DFT results

| Compound | Symmetry | Case | Theory | Result |
|---|---|---|---|---|
| Hf₃ScN₄ | C2/m | - | r²SCAN | formation energy -2.0 eV/atom |
| ZnPt₅Mn₂ | Pbam | (010) slab | r²SCAN | work function 4.7 eV |
| GdLi₃I₃Br₃ | R3 | - | r2SCAN+U ΔSCF, scaled to measurement | estimated energy of Ce³⁺'s lowest 4f-5d absorption 3.28 eV |
| WTaB | Cmcm | (131) slab | r²SCAN | work function 3.9 eV |